According to DFT (PBE), LiInO$_2$ [P6$_3$/mmc] (remark: doubtful) has a hole eff. mass (directional harmonic avg.) of 1.936 m0.